crystal  space group  case  functional  remark  result
tungsten carbide  P-6m2, No. 187  -  PBEsol on rescaled r2SCAN geometries  not checked against measurements  bulk ballistic conductance per area at 300 K (along [1-210]) 0.303 ×10¹⁵ S/m²
HF + SiH2Br(SiH3) → HBr + SiH2F(SiH3) (in water)  -  solutes in molecular (undissociated) form, 1 M in pure water, implicit solvation only  ωB97M-V/C-PCM//B3LYP-D4  checked against only a few measurements  Gibbs energy of reaction at 25 °C -24.1 kJ/mol
methylated a-SiO2 (SiOCH model) with 2.8 Si-CH3 and 1.4 OH per nm²  -  reaction O-H* + SiH4 → O-SiH3* + H2, 1.45 nm² surface unit cell, gas-phase pressure of 10 Pa  transition-state theory on optB88-vdW//r2SCAN+rVV10  r2SCAN+rVV10 missed its lab check on sticking probabilities; one patch of a glass that a learned potential made; the slab may have a lower form  Arrhenius activation energy of the reaction from the adsorbed state (250 °C) 1.62 eV; log10 of the rate constant of the reaction from the adsorbed state in s⁻¹ (250 °C) -4.2; log10 of the reverse rate constant in s⁻¹ (250 °C) -13.3; log10 of the reaction probability per collision (250 °C) -15.0
SiCl2CH3 adsorbed on Ir(111)  -  -  optB88-vdW//rev-vdW-DF2  the same calculation in rev-vdW-DF2 missed its lab check  formation energy (against CH4(g), SiH4(g), HCl(g) and H2(g)) -3.38 eV
surface reaction CH2NC* → CHNC* + H* on the Ni-terminated δ-Ni2Si(100) surface (axes b < a < c)  -  -  harmonic transition-state theory on RPBE//rev-vdW-DF2  -  log10 of the forward rate constant in s⁻¹ (200 °C) 4.3; log10 of the forward rate constant in s⁻¹ (300 °C) 5.8; log10 of the forward rate constant in s⁻¹ (400 °C) 6.8; log10 of the backward rate constant in s⁻¹ (300 °C, per site at unit coverages) 9.9
monoclinic ZrO2  P21/c  S on O's site, on the O site with 3 Zr neighbours at a mean 2.09 Å, net spin 1 μB at charge +1 and 0 μB at charge 0  HISS  it has rearranged away from the named sites; one charge is never the lowest (negative U); the host also self-traps holes; from an extrapolated curve; such barriers missed their lab check, and real ones can be far lower  classical capture barrier from the configuration-coordinate curves (hole capture at charge 0) 0.41 eV
clean Co(0001) single-crystal surface  -  ordered monolayer of the amine C6H7N (R-NH2 → RNH2*, R = phenyl), packing density 4.76 molecules/nm², 2 per supercell  optB88-vdW on rev-vdW-DF2 geometries  not checked against measurements  reaction energy per molecule (from the uncoated surface and the gas, negative if favourable) -0.92 eV
gallium(III) nitride  -  Tc dopant on a Ga site, M_tot = 1 μ_B at q = +1, M_tot = 0 μ_B at q = 0  HISS  such values missed their lab check  relaxation energy (charge +1, from the geometry of charge 0) 0.57 eV; Huang Rhys factor (charge +1, from the geometry of charge 0) 8.9; effective phonon energy (charge +1, along the +1/0 configuration coordinate) 58 meV; relaxation energy (charge 0, from the geometry of charge +1) 0.56 eV; Huang Rhys factor (charge 0, from the geometry of charge +1) 9.0; effective phonon energy (charge 0, along the +1/0 configuration coordinate) 57 meV
N_O in amorphous In-Ga-Zn-O (In:Ga:Zn = 1:4:1)  -  O site originally coordinated by three Ga at 1.85, 1.90 and 2.13 Å and one Zn at 2.20 Å  HSE06 (relaxed in HSE06)  a learned potential made the glass; not checked against measurements, and a related check on crystals missed; one site in one model  reaction energy of filling the O vacancy (negative if favourable) (from ½N2, charge 0 when empty and -1 when filled, Fermi level at the conduction band minimum) -0.20 eV; reaction energy of filling the O vacancy (negative if favourable) (from ½N2, charge +2 when empty and -1 when filled, Fermi level at the conduction band minimum) -0.42 eV
the aqueous oxidation of the Ge-H bond of Ge(SiH3)3-H (a cluster model of SiGe) by H2O2  -  3 further explicit waters, etchant at 1 mol/L, one-step oxidation  ωB97M-V/SMD//B3LYP-D4  this method missed its lab check; B3LYP-D4 and ωB97M-V disagree, so the saddle may be misplaced; probably too high, as this functional overestimates saddles with a long O-O bond; ωB97M-V's barriers for Ge and SiGe are far above those from measured etch rates  Gibbs energy barrier at 25 °C (largest rise from the reactants or any minimum reached first) 161.7 kJ/mol; log10 of the Eyring rate per bond in s⁻¹ (25 °C, 1 mol/L of etchant) -15.5; log10 of the second-order Eyring rate constant per bond in L mol⁻¹ s⁻¹ (25 °C, dilute limit) -15.5
vacuum-separated Hf0.5Zr0.5O2 (010) slab containing 4 cation planes and constructed from the antipolar orthorhombic structure (space group Pbca)  -  indexing cell: 10.0 × 5.2 × 5.1 Å, cation order: alternating Hf/Zr planes, adsorbates: none  one-shot HSE06 on r2SCAN+rVV10 orbitals and geometries  this method missed its lab check; the k-mesh can miss a band edge  ionisation energy (from the bulk band edge, mean of both faces) 9.77 eV
a-InGaZnO4 at a low density of 5.24 g/cm³  -  Ga atom (bonded to 4 O at 1.80 to 1.90 Å) (the lower in coupling of 2 such), sample 5, generated by quenching, no defect introduced  HSE06 on r2SCAN geometries  such values missed their lab check; a learned potential made the glass  quadrupole coupling C_Q of ⁷¹Ga -14.1 MHz
SrTiO3 glass  -  reaction Sr-O + H2O → Sr-OH + H-O of one molecule with one Sr-O bond, at one 2.41 Å bond picked for a low product, with the attacked Sr bonded to 7 O, and the leaving O to 1 Ti and 3 Sr at angles of 98°, 112° and 116° to the bond, with the molecule beside it, before it reacts  r2SCAN+rVV10  a learned potential made the glass; other bonds change too  distance from the attacked Sr to the leaving O 2.47 Å; distance from the attacked Sr to the molecule's O 2.45 Å; distance from the molecule's O to the transferred H 1.09 Å; distance from the leaving O to the transferred H 2.55 Å
conversion of adsorbed AlH(CH3)2 and adsorbed IrF6 into adsorbed AlH(CH3)2F and adsorbed IrF5 on Al/Ir-terminated IrAl(110)  -  -  rev-vdW-DF2  this method missed its lab check; a bond is so stretched that an adsorbate may be little more than its pieces; the surface itself rearranges; the barrier may be far too high, as the path may not begin at the reactant's lowest pose; the saddle is mainly another motion than the bond's breaking; further bonds break past the saddle  activation barrier from the separately adsorbed reactants 0.69 eV
plasma-free ALD of Ru metal on Ru(0001) with the ethyl complex CpRu(CO)2(C2H5) and O2  -  doses: 10 Pa for 2 s then 100 Pa for 10 s, with 5 s purges  a mean-field microkinetic model on rev-vdW-DF2 (worse than guessing on published processes)  this model missed its lab check; the model has no sink for the precursor's carbon, so any that stays limits growth; self-limited growth  net Ru growth per cycle (300 °C) 2.8 atoms/nm²; net Ru growth per cycle (400 °C) 3.0 atoms/nm²
the reaction CCHCHC(O)CHC* → CCHC(O)CHCC* + H* on Mo(110)  -  -  rev-vdW-DF2  not checked against measurements  reaction energy (each species adsorbed separately) -0.08 eV
single ruthenium adatom on W(110) whose surface layer is a quarter Bi  -  -  RPBE  the same calculation in r2SCAN+rVV10 missed its lab check on metal adatoms; the adatom is metastable, as it's lower once it enters or rearranges the surface; probably depends on the cell's size; the added element's arrangement is assumed  adsorption energy from the free atom (negative if bound) -5.159 eV
the gas-phase dissociative electron attachment e⁻ + Hf(SiH3)(OMe)3 → Hf(SiH3)(OMe)2⁻ + OCH3  -  -  PBE0-D3(BJ)//ωB97X-D3(BJ)  not checked against measurements  thermochemical threshold energy at 0 K 4.74 eV
P21/c HfO2  -  epitaxially strained to the (111) plane of the polar phase at +2% biaxial strain, in its own lowest-energy orientation  LDA  not checked against measurements  mean static permittivity (at fixed strain) 18.5; static permittivity normal to the film (at fixed strain, with its long axis at about 55° to the film's normal, its twofold axis at about 55° to the film's normal and the normal within its obtuse angle) 19.2; mean optical permittivity 5.14; lowest principal static permittivity (at fixed strain) 15.3; middle principal static permittivity (at fixed strain) 19.6; highest principal static permittivity (at fixed strain) 20.5
one Sn atom on free-standing monolayer 1H-MoS2 with a 21.8° tilt boundary of pentagons and heptagons, with S-S bonds  -  where it lands  r2SCAN+rVV10  -  Bader charge of Sn 1.08 e; shortest Sn-S distance 2.57 Å; shortest Sn-Mo distance 3.22 Å
amorphous Ga-Zn-O with Ga:Zn = 1:1  -  Zn atom (bonded to 4 O; 3.00 Å from the defect) at interstitial H (charge -1; as H on metal; nearest metals Zn at 1.6 Å, Ga at 2.6 Å, Zn at 2.6 Å, Zn at 3.0 Å and Ga at 3.1 Å)  LAK on r2SCAN geometries  such values missed their lab check; a learned potential made the glass; usually not the lowest form at this charge; the sign means little, as η is near 1  quadrupole coupling C_Q of ⁶⁷Zn 15.5 MHz
the aqueous cleavage of the Si-C bond of Si(OH)3-CH2SiH3 (a cluster model of SiC or SiCO) by OH⁻  -  4 further explicit waters, etchant at 1 mol/L, associative path  PBE0-D3(BJ)/SMD//B3LYP-D4  this method missed its lab check; the change with temperature is unreliable; B3LYP-D4 and ωB97M-V disagree, so the saddle may be misplaced  log10 of the Eyring rate per bond in s⁻¹ (80 °C, 1 mol/L of etchant) -3.3
superlattice built from repeated rutile TiO2/SnO2 (110) bilayers  -  P-1 symmetry, alternating blocks of 2 and 2 cation planes, mechanically free  HSE06 on r2SCAN+rVV10 geometries  not checked against measurements  calculated band gap 3.6 eV
SiF3N(CH3)2 adspecies on the Si termination of Mo3Si(110)  -  -  rev-vdW-DF2  this method missed its lab check on binding energies  harmonic free energy of adsorption at 10 Pa (200 °C) 0.73 eV; harmonic free energy of adsorption at 10 Pa (300 °C) 0.99 eV; harmonic free energy of adsorption at 10 Pa (400 °C) 1.25 eV